Computed values

Formula  Space group  System  Method  Remark  Result
ordered TaW$_{0.5}$Mo$_{0.5}$C$_2$  P3m1  -  GGA-PBEsol  -  lowest ω$_{opt}$(Γ) (< 0 if imaginary) 94.95 cm^-1
Sc3IrRh2Sn3  P-62m  (10-10) surface, 6.4 Å film  HSE  -  computed band gap E$_g$ 0.0 eV
Ta$_3$Ir  Pm-3n  titanium incorporated on the tantalum sublattice, sublattice concentration 1/24  mBEEF  -  electronic DOS in a window of about ±0.4 eV centered on the Fermi energy 0.518 states/eV per atom
Zr$_2$NiAu$_3$Al$_2$  P3m1  titanium incorporated on the zirconium sublattice (next to 6 Al, 7 Au and 1 Ni), doped with 12.5% titanium  r²SCAN  -  lattice constant a 4.341 Å; unit-cell edge length c 8.489 Å; average bond length at the dopant site (14 nearest neighbors) 3.068 Å; per-atom volume change ΔV/V$_0$ -0.880 %
CoCuIn$_2$  P4/mmm  neutral indium antisite on the cobalt site, 32-atom supercell, elemental reference states  r2SCAN+rVV10  doubtful: it includes the strain energy of another functional's geometry  energy of formation 1.7 eV
ordered In$_{0.25}$Al$_{0.75}$As$_{0.5}$P$_{0.5}$  Pmm2  -  HSE  -  V/N 23 Å³ per atom
ordered Hf$_{0.4}$Zr$_{0.4}$Ti$_{0.2}$N  I4mm  -  HSE03  -  electronic DOS in a window of about ±0.4 eV centered on the Fermi energy 0.321 states/eV per atom
V$_4$N$_3$ (100) surface  I4/mmm  10.1 Å thick layer  r²SCAN  -  computed band gap E$_g$ 0.0 eV